Computed values

We ran ωB97M-V/SMD//B3LYP-D4 with no outer waters on [Fe(C₂O₄)(H₂O)₄]+ (solvent: water) (octahedral, sextet, ligand bound by 2 carboxyl O; ligand, in any protonation state: oxalate) and found that its smallest Wiberg index between iron and a coordinated carboxyl oxygen is 0.37, its maximum Fe–O(carboxyl) Wiberg bond index (WBI) is 0.40, its smallest Wiberg bond order among the Fe–OH2 bonds is 0.21 and its largest Fe–water Wiberg bond order is 0.23.